monoclinic Mg1 Pb2 S3 Se1 Sn1 in Pm by r2SCAN → maximum zone-centre vibrational frequency of the computational cell 237.5 cm⁻¹, enthalpy of mixing ΔH_mix from the P2/m end members MgPb2SnS4 and MgPb2SnSe4 1.572 meV/atom